Simulation summary

Within r²SCAN+rVV10, In-substituted Ga₀.₇₅Sc₀.₂₅N in the rocksalt structure (In cation-site fraction 16.7%) (fully relaxed, single Ga₂₈Sc₁₂In₈N₄₈ SQS) is found to have a cell volume normalized per cation site of 20.85 Å^3.
The reaction Mo(cht)(CO)3 → C10H7MoO3* + H* (by C-H scission; Mo(cht)(CO)3 = tricarbonyl(cycloheptatriene)molybdenum) at a full inhibitor layer of acetylacetone (enol) (bound by Hacac → C5H7O2* + ½ H2; 2.7 per nm²), less one molecule per cell, on W (110), bare (1.48 nm² surface unit cell, gas-phase pressure of 10 Pa) was studied in transition-state theory on optB88-vdW//r²SCAN+rVV10 (remark: not checked against measurements; assumes that the H is carried off; with estimated vibrations), where its log₁₀ of the net reaction rate per surface site (s⁻¹) at 150 °C, side reactions ignored equals 4.2, its log₁₀ of the net reaction rate per surface site (s⁻¹) at 250 °C, side reactions ignored equals 4.1 and its log₁₀ of the net reaction rate per surface site (s⁻¹) at 350 °C, side reactions ignored equals 4.1.
Within r²SCAN, WSi₂ (space group I4/mmm, #139) (C11b structure, [100] tension at a constant hydrostatic pressure of 4 GPa, other stress components relaxed, stress and strain relative to the hydrostatic state) is found to have a ΔV/V0 at 1% tensile strain of 0.6 %, a ΔV/V0 at 2.5% tensile strain of 1.6 %, a ΔV/V0 at 5% tensile strain of 3.1 %, a ΔV/V0 at 7.5% tensile strain of 4.6 %, a ΔV/V0 at 10% tensile strain of 6.2 % and a ΔV/V0 at 12.5% tensile strain of 7.6 %.
An O atom (bonded to 2 In, 1 Ga and 1 Zn; 3.32 Å from the defect) at interstitial H (charge -1; as a hydroxyl; nearest metals Zn at 2.6 Å, Zn at 2.7 Å, In at 2.7 Å, In at 2.9 Å and Zn at 3.4 Å) in a-InGaZnO₄ was studied in LAK on r²SCAN geometries (remark: such values missed their lab check; a learned potential made the glass; it may ionize in a larger cell; metals trap two of the electrons, and in HSE06 such forms are almost never as stable as charge +1), where its ¹⁷O NMR quadrupolar coupling parameter C_Q equals 1.37 MHz.
One H2O molecule in low-density a-SiO₂ was studied in transition-state theory on r²SCAN+rVV10 (remark: not checked against measurements; the glass is a bond-switching model; may hold only below about 10^5 Pa; uncertain by an order of magnitude or more; a real film may be far more permeable; in some cells what the saddle joins is unconfirmed, or a lower path may be missing, or the top is approximate, as no saddle converged, or one of the path's saddles is unconfirmed, so the barrier may be too low), where its log10 of the permeation coefficient in mol/(m·s·Pa) (low-pressure limit, 25 °C, median of 5 cells) equals -10.7.
the gas-phase reaction Mo(OtBu)6 + H2O → Mo(OH)(OtBu)5 + tBuOH was studied in transition-state theory on ωB97M-V//PBE0-D3(BJ) (remark: not checked against measurements; the barrier from the reactants' complex may be much higher), where its lg(k′/s⁻¹) at 200 °C and 100 Pa coreactant partial pressure, pseudo-first-order equals -16.4, its lg(k′/s⁻¹) at 300 °C and 100 Pa coreactant partial pressure, pseudo-first-order equals -13.3 and its lg(k′/s⁻¹) at 400 °C and 100 Pa coreactant partial pressure, pseudo-first-order equals -11.1.
Within ωB97M-V//ωB97X-D3(BJ), RuOCl₂⁺ formation from gaseous RuO₂Cl₂⁺ by neutral loss of O (remark: not checked against measurements) is found to have a dissociation energy D_0 of 2.93 eV.
Within r²SCAN+rVV10, bromine-doped phosphorene, bromine on the phosphorus site, free-standing monolayer (remark: not checked against measurements) is found to have a formation energy when neutral (from solid Br and black P) of 0.97 eV and a formation energy when neutral (with P from the monolayer itself and the rest from the elements) of 1.06 eV.